* C15H16AgN3O3S (P-1): r²SCAN+rVV10 electron effective mass m* 3.70 m0
* LiScMo2O8 (P-3m1, No. 164): r²SCAN shifted to the HSE06 gap n(E ⊥ c) at 589 nm 2.02, index of refraction along c at a wavelength of 589 nm 2.06
* AgAu4Sb (Cmmm): r²SCAN 4d-projected electron count per Ag site in the occupied bands 9.9, band center ε_4d − EF of occupied Ag states -4.56 eV, 5d-projected electron count per Au site in the occupied bands 9.7, band center ε_5d − EF of occupied Au states -4.54 eV, 5s-projected electron count per Sb site in the occupied bands 1.9, band center ε_5s − EF of occupied Sb states -9.45 eV
* LaGaSi (Pmma, No. 51): r²SCAN optical absorption per unit volume of a small spherical particle in water between 400 and 700 nm 16 μm²/μm³, optical absorption per unit volume of a small spherical particle in water between 700 and 1350 nm 4.7 μm²/μm³